First-principles data

Ca1 Cu9 Sc2 (space group R-3m, #166) / DFT (r2SCAN) / Ca 3d partial density of states at the Fermi level per eV per Ca atom 0.48 / Sc 3d partial density of states at the Fermi level per eV per Sc atom 1.37 / Cu 3d partial density of states at the Fermi level per eV per Cu atom 0.14